{"compound": "Rb3Y2PuTe6", "space_group": "C2/m", "method": "r²SCAN+rVV10", "calculated direct band gap [eV]": 0.96, "calculated electronic band gap Eg with SOC included [eV]": 0.81}
{"compound": "Na2PtRh2O6", "space_group": "C2/m", "method": "HSE06 hybrid DFT", "calculated direct band gap [eV]": 3.20, "calculated electronic band gap Eg with SOC included [eV]": 3.06, "calculated direct band gap with SOC [eV]": 3.24}